Simulation summary

* rhombohedral perovskite LaAlO$_3$, interstitial Mn diffusion, path: the lowest for long-range travel, charge +2: HSE06 hybrid DFT (remark: rough, as the host's stress is far from linear; a rival form or path lies close; the supercell may bias an open shell's anisotropy; not checked against measurements) strain derivative of the migration barrier for biaxial strain in the (001) plane (tensile positive) -158 meV/%, lowest (signed) strain coefficient of the migration energy among orientations, under uniaxial tension along [100] -304 meV/%, largest (most positive) strain coefficient of the migration energy among orientations, under uniaxial tension along [100] 145 meV/%
* rutile GeO2 (space group P42/mnm), W migration by the interstitial mechanism, path: the lowest for long-range travel along one line, charge +3: r2SCAN meta-GGA (remark: a rival form or path lies close; the supercell may bias an open shell's anisotropy; not checked against measurements) strain derivative of the migration barrier for biaxial strain in the (001) plane (tensile positive) -128 meV/%, lowest (signed) strain coefficient of the migration energy among orientations, under uniaxial tension along [100] -48 meV/%, largest (most positive) strain coefficient of the migration energy among orientations, under uniaxial tension along [100] -20 meV/%